Relaxed structures from a DFT study of interstitial H near the interface of orthorhombic HfO2(100) on amorphous SiO2

They can include metastable forms and reference structures, such as a clean host or a free molecule. Learned potentials proposed many of the starting structures, and made any amorphous part.

A periodic cell (HHf50O174Si37, net moment 1 μB), relaxed in r2SCAN:
262
Lattice="11.2608 0 0 0.0512 11.2991 0 0 0 25.829" pbc="T T T"
O 9.651 7.988 0.005
O 11.169 10.232 0.026
O 6.713 1.088 0.131
O 2.879 6.022 0.161
O 4.94 7.65 0.217
O 9.279 1.914 0.294
O 0.347 6.774 0.32
O 7.242 8.85 0.266
O 4.861 4.146 0.41
O 2.457 10.924 0.38
Hf 2.415 1.846 0.934
Hf 9.086 4.123 0.942
Hf 1.098 4.966 0.947
Hf 3.555 9.3 1.083
Hf 11.261 8.586 1.182
Hf 6.816 10.7 1.244
Hf 5.886 2.798 1.343
Hf 4.628 5.878 1.281
Hf 10.436 0.618 1.427
Hf 8.205 7.389 1.4
O 8.766 10.707 1.741
O 4.235 1.596 1.773
O 10.879 3.688 1.83
O 6.567 6.186 1.863
O 1.863 8.424 1.884
O 0.964 1.093 2.441
O 7.685 3.323 2.405
O 2.032 3.397 2.422
O 5.337 10.055 2.395
O 8.878 5.591 2.561
O 4.165 7.884 2.647
O 9.906 7.908 2.551
O 6.477 1.019 2.709
O 3.226 5.572 2.651
O 11.009 10.197 2.667
O 0.735 6.111 2.938
O 5.303 3.996 3.021
O 7.496 8.621 3.001
O 3.034 10.67 3.017
O 9.781 1.62 3.107
Hf 4.612 0.514 3.595
Hf 0.281 2.841 3.596
Hf 7.058 5.094 3.627
Hf 2.425 7.302 3.604
Hf 9.255 9.663 3.71
Hf 7.933 1.81 4.002
Hf 3.429 4.058 3.995
Hf 10.28 6.291 4.008
Hf 5.649 8.566 3.959
Hf 1.276 10.838 3.97
O 3.493 1.962 4.445
O 10.311 4.221 4.497
O 5.821 6.495 4.472
O 1.255 8.748 4.493
O 8.068 11.05 4.519
O 0.525 1.289 5.008
O 7.284 3.555 5.03
O 9.54 8.079 5.047
O 5.058 10.322 5.02
O 2.756 5.809 5.105
O 1.683 3.545 5.2
O 8.44 5.811 5.184
O 3.942 8.055 5.245
O 10.685 10.343 5.243
O 6.155 1.295 5.286
O 9.14 2.015 5.737
O 4.66 4.246 5.704
O 0.188 6.506 5.715
O 6.921 8.784 5.695
O 2.472 11.04 5.712
Hf 9.108 4.069 6.246
Hf 4.584 6.315 6.225
Hf 2.299 1.8 6.255
Hf 0.081 8.603 6.252
Hf 6.839 10.867 6.27
Hf 10.336 0.638 6.604
Hf 5.824 2.859 6.633
Hf 1.39 5.119 6.648
Hf 8.083 7.392 6.597
Hf 3.651 9.649 6.605
O 10.93 3.941 7.138
O 6.411 6.168 7.142
O 1.938 8.521 7.112
O 4.112 1.712 7.166
O 8.654 10.79 7.152
O 0.86 1.123 7.574
O 9.862 7.94 7.623
O 7.607 3.4 7.651
O 3.194 5.644 7.683
O 5.415 10.207 7.661
O 8.837 5.628 7.772
O 11.015 10.17 7.793
O 6.512 1.153 7.925
O 2.001 3.382 7.913
O 4.311 7.922 7.866
O 0.789 6.271 8.307
O 7.496 8.531 8.338
O 9.763 1.745 8.4
O 5.242 3.887 8.431
O 3.092 10.759 8.373
H 5.078 6.448 8.828
Hf 4.745 0.673 8.939
Hf 0.197 2.886 8.923
Hf 7.091 5.035 8.866
Hf 2.489 7.419 8.855
Hf 9.2 9.716 8.857
Hf 1.235 10.803 9.125
Hf 10.205 6.429 9.168
Hf 7.913 1.953 9.349
Hf 5.684 8.775 9.294
Hf 3.424 4.006 9.361
O 5.635 6.482 9.62
O 1.216 8.742 9.636
O 10.472 4.425 9.865
O 3.517 1.936 9.976
O 8.261 11.215 9.957
O 0.638 1.234 10.081
O 2.69 5.828 10.226
O 9.563 8.165 10.217
O 8.37 5.973 10.305
O 10.684 10.356 10.32
O 5.103 10.463 10.263
O 7.086 3.715 10.511
O 3.91 8.156 10.509
O 6.152 1.431 10.596
O 1.633 3.507 10.625
O 6.96 8.934 10.932
O 11.278 6.614 11.001
O 9.105 2.197 11.116
O 4.547 4.297 11.094
O 2.229 10.81 11.103
Hf 8.971 4.225 11.376
Hf 0.148 8.673 11.426
Hf 2.154 1.558 11.505
Hf 4.337 6.365 11.497
Hf 9.935 0.404 11.637
Hf 6.714 10.943 11.661
Hf 1.14 5.229 11.809
Hf 8.217 7.537 11.799
Hf 5.855 3.042 12.121
O 6.304 6.401 12.051
O 1.845 8.23 12.276
Hf 3.347 9.51 12.289
O 10.768 3.961 12.485
O 0.256 1.465 12.583
O 8.439 11.048 12.584
O 2.917 5.77 12.824
O 3.471 0.957 12.926
O 8.709 5.785 12.885
O 9.869 8.165 12.857
O 10.962 10.297 12.901
O 6.082 1.25 13.116
O 5.192 10.332 13.077
O 7.43 3.762 13.225
O 4.563 7.702 13.187
O 1.854 3.237 13.253
Si 0.234 2.853 13.39
Si 6.074 7.215 13.513
O 7.271 8.251 13.495
O 4.485 3.408 13.605
O 0.71 5.835 13.742
Si 4.788 0.491 13.767
Si 10.301 9.27 13.988
Si 7.799 5.127 14.081
O 2.726 9.849 14.167
Si 2.183 6.089 14.311
Si 3.101 3.481 14.386
O 6.455 5.98 14.532
O 0.31 8.722 14.806
O 10.95 2.671 14.851
O 9.174 9.619 15.097
O 2.78 4.851 15.173
O 2.498 7.403 15.167
Si 1.885 8.906 15.155
O 4.748 0.666 15.392
O 8.701 5.002 15.412
O 2.806 2.306 15.467
O 0.383 0.294 15.95
Si 11.01 1.754 16.179
Si 4.068 1.815 16.347
O 9.493 7.367 16.4
O 4.991 3.162 16.502
O 9.464 1.534 16.599
Si 9.19 8.954 16.591
Si 9.387 5.779 16.665
O 1.818 9.507 16.679
O 10.78 5.024 17.015
Si 0.588 10.458 17.122
O 7.449 3.097 17.233
O 0.534 2.628 17.291
O 7.763 9.157 17.388
O 10.431 9.671 17.372
Si 5.994 3.602 17.691
Si 8.63 2.185 17.816
O 3.667 1.378 17.863
O 8.587 5.577 18.039
Si 11.032 3.818 18.083
O 6.051 5.177 18.096
O 0.937 11.283 18.475
O 7.961 0.994 18.666
O 9.667 3.119 18.655
Si 7.303 5.814 18.95
Si 7.056 8.916 18.856
O 5.542 2.776 19.005
O 5.443 9.068 19.15
Si 4.252 1.858 19.316
O 0.655 4.327 19.31
O 7.286 7.383 19.258
O 1.261 6.905 19.663
Si 8.405 0.104 19.933
O 7.784 9.941 19.874
Si 0.325 10.947 19.932
O 9.988 0 19.962
O 4.745 0.564 20.123
O 0.512 9.366 20.084
Si 1.154 5.435 20.34
O 3.284 2.664 20.36
O 7.452 5.061 20.366
O 3.065 8.745 20.382
Si 1.534 8.236 20.553
Si 4.674 8.795 20.575
O 2.627 5.106 20.885
O 0.971 0.479 21.112
O 5.075 4.365 21.168
O 7.978 0.882 21.257
O 5.174 7.438 21.312
Si 3.563 3.913 21.393
Si 6.578 4.626 21.65
O 0.182 5.513 21.639
Si 4.695 0.192 21.702
O 5.064 9.919 21.683
O 1.086 7.928 22.084
O 7.223 3.272 22.227
O 3.259 0.452 22.329
Si 7.238 1.679 22.41
Si 1.689 0.682 22.528
O 5.745 1.079 22.552
O 6.498 5.778 22.791
Si 0.457 6.609 22.807
Si 5.459 7.024 22.856
O 3.38 3.687 22.995
O 1.396 2.157 23.13
O 4.083 6.687 23.622
O 1.242 10.896 23.638
O 10.357 6.767 23.657
O 6.171 8.219 23.718
O 8.105 1.424 23.758
O 1.613 6.193 23.843
Si 2.525 2.862 24.102
Si 2.82 6.953 24.636
O 3.327 1.746 24.932
O 2.65 8.482 25.136
Si 10.15 6.44 25.245
Si 5.871 8.682 25.219
Si 1.156 11.073 25.225
Si 7.914 1.934 25.25
O 1.888 3.585 25.469
O 10.645 4.789 25.495
O 7.42 3.433 25.606
O 5.2 10.108 25.604
O 0.597 1.242 25.747
O 8.604 5.895 25.792

A periodic cell (HHf50O174Si37, net moment 1 μB), relaxed in r2SCAN:
262
Lattice="11.2608 0 0 0.0512 11.2991 0 0 0 25.829" pbc="T T T"
O 9.641 7.989 0.005
O 11.156 10.239 0.028
O 6.704 1.091 0.134
O 2.871 6.026 0.16
O 4.93 7.655 0.217
O 9.27 1.918 0.3
O 0.338 6.775 0.33
O 7.233 8.856 0.267
O 4.856 4.151 0.415
O 2.444 10.927 0.386
Hf 2.404 1.852 0.943
Hf 9.077 4.126 0.953
Hf 1.094 4.968 0.956
Hf 3.543 9.304 1.084
Hf 11.248 8.592 1.183
Hf 6.8 10.702 1.247
Hf 5.88 2.803 1.347
Hf 4.615 5.883 1.284
Hf 10.428 0.628 1.435
Hf 8.194 7.391 1.402
O 8.754 10.713 1.742
O 4.226 1.604 1.778
O 10.869 3.693 1.84
O 6.551 6.198 1.875
O 1.851 8.427 1.89
O 0.953 1.1 2.45
O 7.673 3.33 2.416
O 2.021 3.4 2.429
O 5.317 10.06 2.393
O 3.207 5.572 2.645
O 8.857 5.597 2.572
O 4.151 7.885 2.645
O 9.891 7.913 2.551
O 6.467 1.025 2.715
O 11 10.203 2.665
O 0.721 6.111 2.949
O 5.296 4.002 3.028
O 7.476 8.636 2.995
O 3.02 10.676 3.019
O 9.768 1.623 3.117
Hf 4.598 0.524 3.595
Hf 0.27 2.853 3.614
Hf 7.033 5.108 3.643
Hf 2.414 7.305 3.605
Hf 9.23 9.68 3.687
Hf 7.92 1.824 4.011
Hf 3.429 4.057 4.003
Hf 10.267 6.285 4.012
Hf 5.63 8.563 3.961
Hf 1.267 10.848 3.973
O 3.479 1.967 4.45
O 10.289 4.222 4.506
O 5.793 6.505 4.484
O 1.228 8.747 4.501
O 8.054 11.061 4.518
O 0.509 1.297 5.017
O 7.273 3.568 5.048
O 9.507 8.098 5.041
O 5.048 10.331 5.013
O 2.767 5.786 5.086
O 1.669 3.556 5.211
O 8.43 5.818 5.201
O 3.903 8.072 5.246
O 10.652 10.364 5.232
O 6.15 1.306 5.298
O 4.659 4.242 5.723
O 0.139 6.514 5.731
O 6.9 8.792 5.692
O 2.462 11.06 5.707
O 9.12 2.027 5.758
Hf 11.26 8.636 6.226
Hf 2.295 1.816 6.267
Hf 9.08 4.084 6.283
Hf 4.537 6.328 6.272
Hf 6.831 10.868 6.266
Hf 10.32 0.647 6.604
Hf 8.065 7.398 6.588
Hf 3.664 9.684 6.596
Hf 5.842 2.874 6.652
Hf 1.396 5.156 6.666
H 2.11 7.233 6.711
O 6.382 6.196 7.11
O 1.865 8.649 7.141
O 4.118 1.722 7.173
O 10.902 3.974 7.164
O 8.64 10.778 7.152
O 0.835 1.126 7.577
O 9.858 7.924 7.626
O 5.409 10.202 7.644
O 7.627 3.425 7.703
O 3.242 5.537 7.755
O 8.739 5.667 7.822
O 4.231 7.949 7.833
O 10.983 10.176 7.794
O 6.517 1.146 7.938
O 1.987 3.364 7.911
O 7.494 8.516 8.337
O 9.744 1.733 8.418
O 0.779 6.207 8.387
O 3.081 10.784 8.369
O 5.271 3.879 8.45
Hf 4.738 0.647 8.94
Hf 0.192 2.878 8.925
Hf 6.919 5.188 8.898
Hf 2.502 7.364 8.88
Hf 9.184 9.701 8.863
Hf 1.225 10.775 9.12
Hf 10.163 6.392 9.171
Hf 7.904 1.922 9.328
Hf 3.427 4.014 9.338
Hf 5.672 8.664 9.281
O 1.221 8.713 9.64
O 5.665 6.565 9.673
O 10.268 4.322 9.813
O 8.23 11.208 9.933
O 3.517 1.935 9.974
O 0.631 1.212 10.083
O 9.562 8.136 10.215
O 5.13 10.428 10.237
O 2.718 5.814 10.263
O 10.67 10.334 10.328
O 7.277 3.699 10.399
O 8.377 5.951 10.378
O 3.871 8.16 10.519
O 6.158 1.447 10.591
O 1.595 3.526 10.601
O 11.252 6.535 11.017
O 6.963 8.908 10.95
O 9.11 2.19 11.141
O 4.636 4.285 11.05
O 2.243 10.799 11.097
Hf 4.448 6.377 11.435
Hf 0.137 8.632 11.417
Hf 2.168 1.541 11.486
Hf 9.013 4.257 11.477
Hf 9.962 0.403 11.65
Hf 6.714 10.919 11.639
Hf 1.232 5.253 11.841
Hf 8.214 7.533 11.826
Hf 5.899 3.036 12.09
O 6.368 6.33 12.143
O 1.826 8.2 12.281
Hf 3.348 9.475 12.278
O 10.818 3.974 12.495
O 0.289 1.469 12.595
O 8.45 11.019 12.554
O 3.015 5.78 12.822
O 3.475 0.978 12.923
O 9.879 8.156 12.865
O 10.985 10.285 12.905
O 8.77 5.782 12.963
O 6.094 1.25 13.098
O 5.184 10.337 13.054
O 1.904 3.263 13.234
O 7.464 3.777 13.207
O 4.611 7.712 13.153
Si 0.29 2.86 13.394
O 7.287 8.236 13.536
O 4.545 3.396 13.572
Si 6.094 7.196 13.559
Si 4.794 0.495 13.749
O 0.803 5.83 13.767
Si 10.33 9.257 13.994
Si 7.813 5.127 14.125
O 2.732 9.842 14.154
Si 2.285 6.097 14.31
Si 3.164 3.485 14.364
O 6.475 5.975 14.603
O 0.336 8.696 14.812
O 11.011 2.684 14.857
O 9.202 9.607 15.102
O 2.888 4.856 15.165
O 2.565 7.413 15.177
Si 1.909 8.9 15.158
O 4.765 0.663 15.377
O 2.843 2.316 15.445
O 8.706 4.963 15.457
O 0.401 0.29 15.952
Si 11.043 1.757 16.18
Si 4.092 1.813 16.338
O 9.5 7.348 16.407
O 5.025 3.152 16.498
O 9.49 1.551 16.582
Si 9.207 8.94 16.595
Si 9.404 5.763 16.693
O 1.838 9.507 16.679
O 10.801 5.013 17.032
Si 0.604 10.452 17.124
O 7.473 3.09 17.248
O 0.565 2.619 17.302
O 7.782 9.15 17.394
O 10.452 9.657 17.374
Si 6.016 3.593 17.699
Si 8.657 2.175 17.814
O 3.677 1.383 17.852
Si 11.056 3.803 18.097
O 6.076 5.168 18.105
O 8.618 5.57 18.077
O 0.943 11.279 18.478
O 7.992 0.971 18.649
O 9.693 3.098 18.665
Si 7.068 8.912 18.861
O 5.552 2.766 19.007
Si 7.32 5.809 18.968
O 5.454 9.064 19.15
Si 4.253 1.858 19.313
O 0.674 4.311 19.326
O 7.296 7.378 19.265
O 1.264 6.896 19.667
Si 8.418 0.099 19.936
O 7.792 9.938 19.882
Si 0.337 10.941 19.937
O 10.051 11.29 19.982
O 4.732 0.558 20.121
O 0.523 9.36 20.082
O 3.289 2.669 20.356
O 7.461 5.063 20.388
Si 1.158 5.43 20.352
O 3.072 8.732 20.38
Si 1.54 8.228 20.555
Si 4.681 8.789 20.573
O 2.629 5.107 20.907
O 0.989 0.474 21.111
O 7.979 0.897 21.246
O 5.078 4.367 21.168
O 5.183 7.434 21.313
Si 3.569 3.911 21.399
O 0.176 5.512 21.643
Si 4.694 0.188 21.701
Si 6.578 4.626 21.665
O 5.064 9.916 21.68
O 1.086 7.924 22.085
O 7.22 3.272 22.244
O 3.264 0.452 22.342
Si 7.24 1.678 22.411
Si 1.693 0.683 22.534
O 5.75 1.072 22.546
O 6.49 5.776 22.807
Si 0.451 6.608 22.811
Si 5.454 7.026 22.861
O 3.391 3.679 23.001
O 1.399 2.16 23.132
O 4.073 6.697 23.619
O 1.236 10.902 23.643
O 10.351 6.766 23.662
O 6.165 8.223 23.72
O 8.102 1.419 23.762
O 1.606 6.192 23.847
Si 2.525 2.863 24.109
Si 2.812 6.958 24.637
O 3.321 1.746 24.942
O 2.637 8.486 25.138
Si 5.862 8.687 25.22
Si 1.144 11.079 25.23
Si 7.906 1.935 25.254
Si 10.144 6.439 25.251
O 1.884 3.589 25.473
O 10.637 4.79 25.504
O 7.413 3.435 25.61
O 5.19 10.113 25.604
O 0.588 1.249 25.753
O 8.596 5.896 25.8

A periodic cell (HHf50O174Si37, charge +1), relaxed in HSE06:
262
Lattice="11.2608 0 0 0.0512 11.2991 0 0 0 25.829" pbc="T T T"
O 9.648 7.979 0.009
O 11.169 10.231 0.038
O 6.721 1.085 0.145
O 2.874 6.018 0.157
O 4.941 7.655 0.215
O 9.278 1.914 0.292
O 0.338 6.767 0.323
O 7.242 8.849 0.266
O 4.871 4.149 0.428
O 2.453 10.923 0.379
Hf 2.413 1.838 0.927
Hf 9.085 4.119 0.94
Hf 1.092 4.958 0.929
Hf 3.552 9.292 1.064
Hf 11.257 8.578 1.179
Hf 6.814 10.692 1.246
Hf 5.891 2.795 1.348
Hf 4.625 5.883 1.271
Hf 10.432 0.613 1.422
Hf 8.201 7.384 1.396
O 4.232 1.606 1.783
O 10.876 3.705 1.84
O 8.763 10.709 1.753
O 6.558 6.191 1.878
O 1.858 8.436 1.895
O 0.951 1.097 2.445
O 7.683 3.329 2.418
O 2.027 3.398 2.425
O 5.33 10.064 2.4
O 8.868 5.596 2.571
O 4.16 7.891 2.641
O 9.896 7.911 2.552
O 6.475 1.022 2.718
O 3.237 5.575 2.659
O 11.005 10.195 2.669
O 0.736 6.128 2.945
O 5.309 3.988 3.038
O 7.491 8.637 2.994
O 3.029 10.687 3.025
O 9.781 1.626 3.107
Hf 4.601 0.515 3.585
Hf 0.278 2.837 3.589
Hf 7.048 5.094 3.625
Hf 2.419 7.302 3.59
Hf 9.248 9.665 3.697
Hf 5.642 8.57 3.947
Hf 7.933 1.812 4.002
Hf 3.43 4.052 3.989
Hf 10.278 6.29 4.001
Hf 1.271 10.838 3.965
O 3.496 1.964 4.461
O 10.319 4.23 4.507
O 5.823 6.507 4.481
O 1.263 8.753 4.507
O 8.08 11.06 4.53
O 0.531 1.288 5.013
O 7.294 3.56 5.048
O 9.545 8.082 5.049
O 5.061 10.327 5.021
O 2.758 5.809 5.109
O 1.685 3.544 5.206
O 8.443 5.815 5.191
O 3.945 8.062 5.246
O 10.685 10.343 5.243
O 6.172 1.302 5.307
O 9.149 2.026 5.744
O 4.667 4.252 5.706
O 0.184 6.511 5.725
O 6.929 8.799 5.684
O 2.469 11.045 5.72
Hf 9.112 4.071 6.237
Hf 4.571 6.315 6.207
Hf 0.084 8.601 6.242
Hf 2.301 1.8 6.25
Hf 6.843 10.859 6.255
Hf 10.339 0.631 6.59
Hf 5.843 2.872 6.635
Hf 1.384 5.117 6.641
Hf 8.088 7.406 6.574
Hf 3.647 9.65 6.596
O 6.4 6.192 7.135
O 1.937 8.522 7.128
O 4.119 1.75 7.177
O 10.925 3.957 7.153
O 8.65 10.804 7.167
O 0.843 1.142 7.58
O 9.862 7.939 7.627
O 7.639 3.424 7.69
O 3.185 5.655 7.692
O 5.404 10.227 7.654
O 8.795 5.653 7.781
O 11.014 10.175 7.791
O 6.505 1.172 7.948
O 2.004 3.39 7.914
O 4.308 7.932 7.873
O 0.785 6.248 8.335
O 7.497 8.543 8.33
O 9.758 1.739 8.415
O 5.262 3.937 8.421
O 3.085 10.784 8.371
Hf 7.047 5.101 8.832
H 5.055 6.542 8.822
Hf 9.207 9.704 8.848
Hf 4.721 0.689 8.926
Hf 0.197 2.879 8.918
Hf 2.483 7.423 8.855
Hf 1.227 10.797 9.13
Hf 10.191 6.409 9.159
Hf 7.924 1.887 9.332
Hf 3.426 4.03 9.341
Hf 5.687 8.811 9.284
O 5.629 6.519 9.602
O 1.206 8.74 9.64
O 10.278 4.34 9.803
O 8.245 11.211 9.949
O 3.532 1.976 9.993
O 0.649 1.233 10.086
O 2.722 5.837 10.246
O 9.573 8.144 10.211
O 5.138 10.5 10.249
O 8.362 5.96 10.328
O 10.674 10.35 10.329
O 7.298 3.689 10.369
O 3.927 8.179 10.505
O 6.179 1.469 10.608
O 1.605 3.545 10.603
O 6.97 8.948 10.926
O 11.258 6.544 11
O 9.126 2.2 11.131
O 4.638 4.326 11.051
O 2.241 10.817 11.1
Hf 0.134 8.645 11.423
Hf 2.162 1.555 11.501
Hf 9.014 4.257 11.458
Hf 4.363 6.397 11.491
Hf 9.957 0.408 11.659
Hf 6.716 10.954 11.67
Hf 1.21 5.251 11.846
Hf 8.209 7.552 11.795
Hf 5.878 3.045 12.084
O 6.325 6.42 12.055
O 1.847 8.197 12.242
Hf 3.33 9.508 12.311
O 10.809 3.974 12.492
O 0.284 1.475 12.588
O 8.445 11.062 12.576
O 2.982 5.776 12.845
O 9.867 8.16 12.85
O 3.457 0.949 12.932
O 8.734 5.797 12.915
O 10.968 10.277 12.902
O 6.069 1.265 13.104
O 5.184 10.347 13.064
O 1.885 3.258 13.242
O 7.447 3.799 13.169
O 4.581 7.724 13.175
Si 0.272 2.859 13.399
Si 6.084 7.234 13.516
O 7.279 8.262 13.495
O 4.508 3.389 13.55
Si 4.782 0.501 13.765
O 0.779 5.822 13.767
Si 10.31 9.251 13.995
Si 7.794 5.146 14.092
O 2.706 9.826 14.17
Si 2.247 6.085 14.338
Si 3.147 3.476 14.373
O 6.447 5.988 14.522
O 10.971 2.667 14.845
O 0.318 8.683 14.794
O 9.182 9.596 15.095
O 2.862 4.844 15.172
O 2.53 7.402 15.192
Si 1.879 8.89 15.177
O 4.755 0.66 15.385
O 2.835 2.303 15.442
O 8.672 4.996 15.426
O 0.367 0.29 15.957
Si 11.005 1.754 16.181
Si 4.078 1.806 16.348
O 9.475 7.352 16.403
O 5.003 3.147 16.493
O 9.456 1.552 16.577
Si 9.178 8.939 16.595
Si 9.371 5.77 16.683
O 1.797 9.506 16.684
O 10.762 5.011 17.014
Si 0.567 10.457 17.131
O 7.444 3.078 17.247
O 0.53 2.63 17.285
O 7.754 9.147 17.385
O 10.42 9.657 17.366
Si 5.991 3.589 17.697
Si 8.631 2.171 17.816
O 3.66 1.374 17.853
Si 11.022 3.81 18.086
O 6.048 5.162 18.095
O 8.579 5.566 18.054
O 0.901 11.286 18.479
O 7.991 0.966 18.66
O 9.666 3.102 18.653
Si 7.045 8.909 18.854
O 5.524 2.764 19
Si 7.289 5.806 18.957
O 5.434 9.06 19.148
O 7.271 7.374 19.247
Si 4.234 1.852 19.313
O 0.639 4.319 19.311
O 1.248 6.887 19.657
Si 8.404 0.086 19.943
O 7.773 9.931 19.87
Si 0.317 10.927 19.942
O 10.032 11.263 20.011
O 4.716 0.559 20.121
O 0.52 9.349 20.059
O 3.27 2.663 20.348
Si 1.14 5.424 20.341
O 7.43 5.06 20.374
O 3.06 8.711 20.371
Si 1.528 8.217 20.54
Si 4.663 8.784 20.57
O 2.612 5.095 20.881
O 0.977 0.45 21.116
O 7.964 0.883 21.25
O 5.059 4.355 21.18
O 5.173 7.438 21.316
Si 3.547 3.904 21.387
O 0.175 5.507 21.643
Si 4.679 0.185 21.698
Si 6.561 4.619 21.657
O 5.035 9.913 21.674
O 1.067 7.923 22.069
O 7.206 3.265 22.23
O 3.253 0.456 22.343
Si 7.226 1.673 22.405
Si 1.681 0.664 22.533
O 5.74 1.062 22.542
O 6.482 5.771 22.797
Si 0.447 6.61 22.801
Si 5.455 7.024 22.856
O 3.348 3.672 22.985
O 1.374 2.132 23.141
O 4.082 6.699 23.63
O 1.24 10.88 23.645
O 10.351 6.761 23.66
O 6.171 8.217 23.718
O 8.088 1.422 23.758
O 1.605 6.212 23.842
Si 2.505 2.848 24.095
Si 2.816 6.954 24.633
O 3.315 1.747 24.935
Si 7.912 1.93 25.248
Si 10.146 6.435 25.244
O 2.648 8.477 25.15
Si 5.875 8.681 25.214
Si 1.152 11.068 25.226
O 1.875 3.574 25.466
O 10.638 4.787 25.498
O 7.42 3.425 25.619
O 5.206 10.104 25.612
O 0.593 1.233 25.754
O 8.606 5.891 25.803
